DFT results

| formula | case | theory | remark | axial ⁹¹Zr hyperfine coupling b (A∥ = a + 2b) [MHz] |
|---|---|---|---|---|
| monoclinic ZrO2 | C_{O} defect, charge +1, spin 1/2, on the O site with 3 Zr at a mean 2.09 Å, about C1 symmetry, nucleus: Zr with 7 O at 2.04 to 2.31 Å, 3.22 Å from the atom with the most spin | PBEsol on HSE06 geometries | this charge is never the stable one; the isotropic part lacks core polarization | -1.85 |